Computed values

orthorhombic scandium sesquisulfide in Fddd, I$_{S}$ center (site 2 of 2), 1-in-24 replacement | HSE06 | theoretical widest gap near the Fermi level 1.950 eV | theoretical gap between filled and empty levels 0.000 eV [experiment: undoped Sc2S3 (Fddd): band gap = 2.8 eV]
tetragonal Al$_{2}$GeSe in I$\bar{4}$2d | PET-OMAD-S+D3(BJ) (machine-learned potential) | lowest optical phonon at the zone centre (negative if imaginary) 67.37 cm⁻¹
rhombohedral Y$_{2}$CBr$_{2}$ in R$\bar{3}$m, Si$_{C}$ center, 1-in-7 replacement | r2SCAN | theoretical widest gap near the Fermi level 0.902 eV | theoretical gap between filled and empty levels 0.902 eV
monoclinic Mg$_{7}$PTe$_{8}$ in Cm, distant dopant pair | PBEsol+SOC | theoretical widest gap near the Fermi level 0.599 eV | theoretical gap between filled and empty levels 0.599 eV
Mg2Cr2O7 in C2/m, (110) surface, 14.8 Å film | PBEsol | ionization potential 4.92 eV
tetragonal Ti$_{2}$NbC$_{2}$N in I4mm | r2SCAN | energy of formation -1.23 eV per atom
tetragonal Li$_{2}$Cu$_{2}$TiS$_{4}$ in I$\bar{4}$2m | PBEsol | mean electron mass 1.70 electron masses
La$_{3}$CuO$_{6}$, (110) film, thickness t ≈ 10 Å (ordered-cell indices), S substitution at the outermost O sites | PBEsol | mean distance to the nearest neighbour 2.098 Å | height between the outermost atoms 9.671 Å | distance from a replaced site to the nearest atom of the rest of the film 2.181 Å
NaMg7C12 in P1, middle pair | r2SCAN | interaction energy of the pair (negative for attraction) 0.063 eV
hexagonal Nb$_{4}$GaC$_{3}$ in P6$_{3}$/mmc, Hf$_{Nb}$ center (3-fold site), 12.5% Hf-doped | vdW-DF-C09 | density of states within about 0.4 eV of the Fermi level 0.269 states/eV per atom
wolframite InTaO4 in P2/c, Pt substituting for Ta, 12.5% Pt | PBEsol | net spin moment of the cell 1 μB | largest spin moment on one atom 0.306 μB
cubic Co$_{15}$PdMn$_{8}$Ga$_{8}$ in F$\bar{4}$3m | r2SCAN | density of states within about 0.4 eV of the Fermi level 0.677 states/eV per atom | spin polarisation near the Fermi level 12.87 % | largest spin moment on one atom 3.119 μB
cubic ZrCd$_{3}$ in Pm$\bar{3}$m, (111) surface, 7.5 Å thick film | LDA (remark: doubtful: it includes the strain energy of another functional's geometry) | surface energy 1.38 J/m²
Pb3SSe2 in C2/c, neutral Se interstitial, 36-atom cell, from the pure elements | r2SCAN | defect formation energy 1.60 eV
trigonal Ru$_{2}$Ir in P$\bar{3}$m1, (10$\bar{1}$0) surface, 7.0 Å thick film | r2SCAN | surface energy 2.98 J/m²
tetragonal Hf$_{3}$Zr$_{2}$VN$_{6}$ in P4mm, neutral Va$_{Hf}$ center (site 3 of 3), 48-atom supercell, elemental reference states | MS0 (remark: not the ground state; doubtful: it includes the strain energy of another functional's geometry) | defect formation energy 3.68 eV
monoclinic In$_{2}$GaP$_{2}$As in Cm, Hg$_{In}$ center (next to 1 As and 3 P), 1-in-12 replacement | HSE06 | theoretical widest gap near the Fermi level 1.008 eV | theoretical gap between filled and empty levels 0.000 eV
cubic CoRh$_{7}$Al$_{8}$ in Fd$\bar{3}$m, distant dopant pair | MACE-MPA-0 (machine-learned potential) | interaction energy of the pair (negative for attraction) -0.022 eV
tetragonal RuCo$_{2}$Cu in P4/mmm, neutral Co$_{Ru}$ center, 32-atom supercell, elemental reference states | PBEsol | defect formation energy -0.38 eV
triclinic TaNb$_{3}$Mo in P$\bar{1}$, (010) surface, 10.3 Å thick film | r2SCAN | theoretical band gap 0.00 eV
rhombohedral RuGaF$_{6}$ in R$\bar{3}$, neutral Cu$_{i}$ center, supercell size: 32 atoms | M06 | theoretical gap between filled and empty levels 0.776 eV | net spin moment of the cell 3 μB | largest spin moment on one atom 0.900 μB
Y6CoSn2 in P31m, Al substituting for Sn, 1 in 6 | HSE06 | density of states within about 0.4 eV of the Fermi level 0.831 states/eV per atom
rhombohedral Ca$_{2}$AsI in R$\bar{3}$m, (11$\bar{2}$0) surface, 4.3 Å thick film | AM05 | electron affinity 1.77 eV
TiNb2WC2 in Pm, neutral C vacancy (next to 2 Nb, 1 Ti and 3 W), 24-atom cell | PBEsol | density of states within about 0.4 eV of the Fermi level 0.669 states/eV per atom
tetragonal KCeSe$_{4}$ in P4/nbm, (100) surface, 12.5 Å thick film | HSE06 (remark: doubtful) | theoretical band gap 1.96 eV [experiment: bulk KCeSe4 (P4/nbm): band gap = 1.59 eV]
Zn2In3 in P4/mbm | r²SCAN+SOC | theoretical band gap 0.00 eV
hexagonal Ca$_{2}$RhAl$_{3}$ in P6$_{3}$/mmc, neutral Va$_{Ca}$ center, 36-atom supercell, elemental reference states | MACE-MPA-0 (machine-learned potential) | defect formation energy 1.87 eV
orthorhombic Ca$_{2}$MgAsSb in Cmc2$_{1}$, (100) surface, 4.4 Å thick film | r2SCAN | surface energy 0.74 J/m²
tetragonal Sn$_{2}$Ge$_{3}$ in I4$_{1}$, neutral Ge$_{Sn}$ center, supercell size: 30 atoms | PBEsol | density of states within about 0.4 eV of the Fermi level 0.073 states/eV per atom
monoclinic Cd$_{4}$Se$_{3}$Te in Pc | r2SCAN | lattice constant a 8.451 Å | lattice constant b 7.641 Å | lattice constant c 8.446 Å
monoclinic TiCoNi$_{2}$Si$_{2}$ in P2$_{1}$/m | mBEEF | density of states within about 0.4 eV of the Fermi level 0.625 states/eV per atom
tetragonal BaSr$_{3}$S$_{4}$ in P4/mmm, (110) surface, 15.2 Å thick film | r²SCAN+D3(BJ) | surface energy 0.52 J/m²